Computed values

* RbLiO (Pnma, no. 62): DFT (r2SCAN) formation energy from the elements -1.5 eV atom⁻¹